At the r2SCAN meta-GGA level, GaSb (space group F-43m) doped with 2.7×10²⁰ cm⁻³ O occupying 1.56% of the Sb sublattice (periodic array of neutral dopants, at the undoped r2SCAN+rVV10 lattice, a competing form, site symmetry -43m) (remark: not checked against measurements) shows an excess energy over the preferred structure with the dopant on a site of 3m symmetry of 0.12 eV, an average O nearest-neighbor distance of 2.183 angstrom and an off-centre displacement of oxygen of 0.00 angstrom. According to r2SCAN meta-GGA, 4H-SiC (P63mc) at a substitutional Cd doping level of 7.6×10²⁰/cm³ (1.56% of C lattice sites) (periodic array of neutral dopants, site beside 4 Si (hexagonal), at the undoped r2SCAN lattice, a competing form, moved to the site beside 4 Si (quasi-cubic), site symmetry 3m) (remark: not checked against measurements) has an excess energy over the preferred structure with the dopant on a site of 3m symmetry of 0.32 eV, an average Cd nearest-neighbor distance of 2.268 angstrom, a shortest Cd nearest-neighbor distance of 2.260 angstrom, a d_max(Cd–NN) of 2.271 angstrom and an off-centre displacement of cadmium of 0.03 angstrom.